compound  space group  functional  formation energy per atom [eV/atom]
monoclinic V2WTaC4  C2/m  r2SCAN meta-GGA  -0.43